First-principles data

mTASK run on monoclinic C₄H₁₂CuN₂O₄ [No. 14] (remark: doubtful: the run may have ended in a false, metastable or unconverged electronic or spin state) finished: magnetic moment per atom = 0.0 Bohr magnetons per atom
PBEsol+SOC run on tetragonal W₂VO₆ [No. 136] finished: magnetic moment per atom = 0.2 Bohr magnetons per atom
HSEsol run on tetragonal UNiSn₅ [No. 123] finished: magnetic moment per atom = 0.4 Bohr magnetons per atom
WC run on orthorhombic Ni₅In [No. 65], ferromagnetic (100) sheets with alternating magnetization finished: magnetic moment per atom = 0.0 Bohr magnetons per atom
r²SCAN run on Co4Pt3Ni [Immm] finished: magnetic moment per atom = 1.2 Bohr magnetons per atom
r²SCAN run on monoclinic Ag₃RuF₇ [No. 8] finished: magnetic moment per atom = 0.2 Bohr magnetons per atom
r2SCAN+rVV10 run on HfV2Se6 [C2/m] finished: magnetic moment per atom = 0.2 Bohr magnetons per atom
GGA-PBEsol run on cubic Laves phase YCo₂ [No. 227], +1.6% equibiaxial strain in (111), other strain components zero finished: magnetic moment per atom = 0.6 Bohr magnetons per atom [experimental value: unstrained YCo2 (amorphous): saturation moment per atom 1.07 μB (approximate, moment per Co atom)]
SCAN run on monoclinic MgLa₂FeO₆ [No. 12], at 6 gigapascals finished: magnetic moment per atom = 0.2 Bohr magnetons per atom
GGA-PBEsol run on cubic Gd₃FeIn [No. 221] finished: magnetic moment per atom = 4.2 Bohr magnetons per atom
vdW-DF-C09 run on orthorhombic Fe₇Ni [No. 65], +3.6% equibiaxial strain in (001), other strain components zero finished: magnetic moment per atom = 2.1 Bohr magnetons per atom
HISS run on MnGe2 [I4/mcm] finished: magnetic moment per atom = 0.9 Bohr magnetons per atom
OFR2 run on tetragonal HfFeNi₆ [No. 123], uniaxial strain ε = +2% along [001] finished: magnetic moment per atom = 0.6 Bohr magnetons per atom
HSE run on hexagonal EuPt [No. 194] finished: magnetic moment per atom = 3.5 Bohr magnetons per atom
M06-SX run on tetragonal SrFeAlSe₄ [No. 125], at 3 gigapascals finished: magnetic moment per atom = 0.7 Bohr magnetons per atom
PBEsol+SOC run on rhombohedral ordered MgMnS₁.₅Te₀.₅ [No. 160] finished: magnetic moment per atom = 1.2 Bohr magnetons per atom
WC run on cubic Mn₂FeSi [No. 216] (remark: doubtful) finished: magnetic moment per atom = 0.5 Bohr magnetons per atom
r2SCAN-L run on orthorhombic MnPt₃Pd [No. 44] (remark: not the ground state) finished: magnetic moment per atom = 0.9 Bohr magnetons per atom
GGA-PBEsol run on tetragonal YFe₂Sn₂ [No. 139], constrained to the YPd₂Sn₂ lattice finished: magnetic moment per atom = 0.9 Bohr magnetons per atom
HSE run on orthorhombic MnFeCo₃Ni₃ [No. 66] finished: magnetic moment per atom = 1.9 Bohr magnetons per atom
r²SCAN run on monoclinic Fe₂Pt₃Pd₇ [No. 12], constrained to the Fe₂Pt₃Ni₇ lattice finished: magnetic moment per atom = 0.8 Bohr magnetons per atom
r2SCAN+rVV10 run on tetragonal CuMn₂InTe₄ [No. 121] finished: magnetic moment per atom = 0.0 Bohr magnetons per atom
MS1 run on tetragonal CeCu₂Sn₂ [No. 139] finished: magnetic moment per atom = 0.2 Bohr magnetons per atom
optB88-vdW run on orthorhombic BaAg₂MnS₄ [No. 23], sheared by +2.25% between the [001] and [100] axes finished: magnetic moment per atom = 0.4 Bohr magnetons per atom
BLYP run on BaVCl6 [R-3], spins 120° spiral finished: magnetic moment per atom = 0.0 Bohr magnetons per atom
rMS-RPBEl run on CrPd3 [I4/mmm], -1.6% biaxial strain in the (001) plane finished: magnetic moment per atom = 0.8 Bohr magnetons per atom
r²SCAN run on CrMnAs2 [Pmn21], -0.5% biaxial strain in the (100) plane finished: magnetic moment per atom = 1.0 Bohr magnetons per atom
GGA-PBEsol run on monoclinic Ca₂FeBiO₆ [No. 12] (remark: not the ground state) finished: magnetic moment per atom = 0.3 Bohr magnetons per atom
PBEsol+SOC run on trigonal MnN₂Se₂ [No. 164] finished: magnetic moment per atom = 0.6 Bohr magnetons per atom
PBE0 run on trigonal Na₃CrBr₆ [No. 163] finished: magnetic moment per atom = 0.3 Bohr magnetons per atom
BEEF-vdW run on Sc3HfCo4 [Pmmm], -0.75% biaxial strain in the (001) plane finished: magnetic moment per atom = 0.2 Bohr magnetons per atom
BLYP run on Ti2RuFeO6 [Cm] finished: magnetic moment per atom = 0.4 Bohr magnetons per atom